LDA gives Mn3Cr2Fe3Co3Si5 (R3m) (remark: doubtful) a magnetic moment per atom of 0.51 μ_B/atom.
rVV10 gives a nanosheet of MoVSeTe3 (C2/m) (1L nanosheet) a magnetic moment per atom of 0.15 μ_B/atom.
LDA gives the (100) surface of Cs2MoOCl5 (I4mm) (14.3 Å film) a magnetic moment per atom of 0.11 μ_B/atom.
LDA gives the (100) U2Ni2Sn surface (P4/mbm) (6.7 Å thick layer) a magnetic moment per atom of 0.36 μ_B/atom.
PBEsol gives the (100) Co2Ni3Cu2 surface (I4mm) (4.9 Å thick layer) a magnetic moment per atom of 0.82 μ_B/atom.
PBEsol gives the (110) TiW2Mn surface (F-43m) (10.8 Å thick layer) a magnetic moment per atom of 0.18 μ_B/atom.
PBEsol predicts that the (100) PrSn2 surface (Cmmm) (4.5 Å thick layer) has a magnetic moment per atom of 0.95 μ_B/atom.
PBEsol predicts that Mn2Ni12AlCd (I4/mmm) has a magnetic moment per atom of 0.64 μ_B/atom.
r2SCAN predicts that a sheet of U4O8Br3Cl has a magnetic moment per atom of 0.25 μ_B/atom.
r2SCAN gives the (11-20) surface of CsFeGaF6 (P312) (8.1 Å film) a magnetic moment per atom of 0.44 μ_B/atom.
PBEsol predicts that the (10-11) Co5Ge3 surface (P6_3/mcm) (7.4 Å thick layer) has a magnetic moment per atom of 0.53 μ_B/atom.
HSE12s predicts that a nanosheet of V2Sn3Se10 (C2/m) (1L nanosheet) has a magnetic moment per atom of 0.20 μ_B/atom.
r2SCAN predicts that WIrCo2 (Cmcm) has a magnetic moment per atom of 0.42 μ_B/atom.
r2SCAN gives the (110) Fe4Co3Pd surface (I4_1/amd) (4.1 Å thick layer) a magnetic moment per atom of 2.28 μ_B/atom.
PBEsol gives the (110) half-Heusler HoNiBi surface (4.5 Å thick layer) a magnetic moment per atom of 1.27 μ_B/atom.
HISS gives the (010) SrCuCo2F8 surface (Cmmm) (10.8 Å thick layer) a magnetic moment per atom of 0.58 μ_B/atom.
r2SCAN+rVV10 predicts that CoCrO4 (Cmcm) has a magnetic moment per atom of 0.50 μ_B/atom.
vdW-DF2 gives double perovskite In2MnNiO6 a magnetic moment per atom of 0.50 μ_B/atom.
PBEsol predicts that the (10-10) Nb2Cu3Al surface (P6_3/mmc) (8.5 Å thick layer) has a magnetic moment per atom of 0.00 μ_B/atom.
MS-PBEl predicts that the (010) RuCoCu2Al5 surface (Imm2) (6.2 Å thick layer) has a magnetic moment per atom of 0.15 μ_B/atom.
r2SCAN gives the (110) VAu3 surface (P4/nmm) (6.6 Å thick layer) (remark: doubtful) a magnetic moment per atom of 0.33 μ_B/atom.
LDA predicts that NbFeSe2 (P2_1/c) has a magnetic moment per atom of 0.46 μ_B/atom.
r2SCAN predicts that the (110) surface of Ba2LaRhO6 (Fm-3m) (12.0 Å film) has a magnetic moment per atom of 0.20 μ_B/atom.
PBEsol gives the (11-20) surface of U2SbN2 (P-3m1) (7.6 Å film) a magnetic moment per atom of 0.58 μ_B/atom.